Simulation summary

| Compound | Symmetry | System | Theory | Result | measured |
|---|---|---|---|---|---|
| CoHfCl6 | P-31c, #163 | - | r2SCAN+U+rVV10 | average volume per atom 24.4 Å3/atom | - |
| RbNi3AlO8 | R-3m | - | r2SCAN+rVV10 | shear modulus μ 38 GPa; elastic modulus (E) 95 GPa | - |
| LaRuSi | P4/nmm | - | r2SCAN+rVV10 | minimum plasma frequency over all directions 3.38 eV; largest principal plasma frequency 3.96 eV; Fermi velocity (RMS average) 3.74 10⁵ m/s; ρ × λ 15.4 10⁻¹⁶ Ω m²; ρ × λ (best axis) 12.3 10⁻¹⁶ Ω m²; worst-axis ρλ product 17.6 10⁻¹⁶ Ω m² | - |
| sudburyite (PdSb) | P63/mmc | compare: mixture | PBEsol | PBEsol band gap 0.00 eV | band gap 0 eV (B8_1, a metal, no gap) |
| EuTcH8 | I4mm | - | r2SCAN | average volume per atom 8.9 Å3/atom | - |
| TlMo3Se3 | P63/m | - | PBEsol | ΔE_f -0.49 eV/atom | - |
| TaSiCl8 | Pm, #6 | - | r2SCAN+rVV10 | mass density 3.06 g cm⁻³; energy above the lowest-energy combination of other phases 12 meV per atom; energy of cohesion 3.92 eV/atom | - |
| BaPb2I6 | P-62m, #189 | - | vdW-DF-cx | mass density 6.52 g cm⁻³ | - |
| Fe3VO6 | C2, #5 | - | r2SCAN+U | mass density 4.79 g cm⁻³; energy above the lowest-energy combination of other phases 34 meV per atom | - |
| Lu3FeO6 | Amm2, #38 | - | r2SCAN | net spin moment 0.00 μB/atom | - |
| ordered Cs0.5Rb0.5Te | Pmc2_1, #26 | - | DD-r2SCANH with spin-orbit coupling | E_g^dir − E_g (DD-r2SCANH) 0.07 eV | - |
| CaAl2Te4 | I422, #97 | - | r2SCAN+rVV10 | average volume per atom 31.3 Å3/atom | - |
| ZrMoBr2Cl6 | P2 | u: 5.0, double counting: following, kelvin: 600 | PBEsol+DMFT at 600 K with U = 5 eV | magnetic-ion character at the poorer band edge in DMFT, set to 0 if gapless or if a wide band determines the gap 0.0 % | - |
| Sb2C6AsF9 | Pm | - | r2SCAN+rVV10 | average volume per atom 13.9 Å3/atom | - |
| PdICl | P-1, #2 | - | HSE06 | calculated energy band gap 1.53 eV | - |
| Mn3Ni3SbAs2 | P3m1, #156 | - | r2SCAN | mass density 7.30 g cm⁻³; energy above the lowest-energy combination of other phases 14 meV per atom; energy of cohesion 3.94 eV/atom; DOS(E_F) 0.30 per eV per atom | - |
| LiTl3Br6 | P-3m1, #164 | - | HSE06 | calculated minimum direct band gap 2.14 eV | - |
| 9R-barium metasilicate | - | - | HSE06 | calculated minimum direct band gap 5.59 eV | - |
| MnMo2O7 | R-3, #148 | - | PET-OMat | temperature derivative of pressure at constant volume and 300 K from a machine-learned interatomic potential 0.50 MPa/K | - |
| Cu4SiAs2P6 | C2/c, #15 | - | HSE06 | net spin moment 0.00 μB/atom | - |
| CoV2O4 | I41/amd | - | r2SCAN+U+rVV10 | net spin moment 0.14 μB/atom | CoV2O4 (spinel, Fd-3m): saturation moment per atom 0.19 μB (4.2 K) |
| W4Be2C5 | R-3m | - | r2SCAN | average volume per atom 9.3 Å3/atom | - |
| perovskite neodymium manganite | - | - | r2SCAN+U | mass density 6.79 g cm⁻³; energy above the lowest-energy combination of other phases -60 meV per atom | - |
| CoSbF6 | R-3, #148 | - | r2SCAN+U | calculated minimum direct band gap 1.92 eV | - |
| AgTiF6 | P-1, #2 | - | r2SCAN+U | net spin moment 0.00 μB/atom | - |
| MoTe2 (molybdenum ditelluride) | R-3m, #166 | - | r2SCAN+rVV10 | mass density 7.48 g cm⁻³; energy above the lowest-energy combination of other phases 6 meV per atom; energy of cohesion 3.97 eV/atom | MoTe2 (P63/mmc): density 7.7 g/cm³, cohesive energy 4.05 eV per atom (heats of formation) |
| TlAl3Te6 | Pm, #6 | - | r2SCAN | net spin moment 0.00 μB/atom | - |
| Li3V2O5 | C2/c, #15 | - | r2SCAN+U | average volume per atom 8.4 Å3/atom | - |
| BaB8C | P4/mmm, #123 | - | PBE | calculated minimum direct band gap 0.18 eV | - |
| CsKCr3S4 | P1, #1 | - | r2SCAN+rVV10 | calculated minimum direct band gap 0.76 eV | - |
| ScIBr | I4/m, #87 | - | r2SCAN+rVV10 | calculated energy band gap 0.41 eV | - |
| α-lead dioxide | Pbcn, #60 | - | r2SCAN | mass density 9.66 g cm⁻³; energy above the lowest-energy combination of other phases -44 meV per atom; energy of cohesion 3.80 eV/atom | density 9.8 g/cm³ (α, columbite, X-ray density); PbO2 (tetragonal, P42/mnm): cohesive energy 3.3235 eV per atom (0 K) |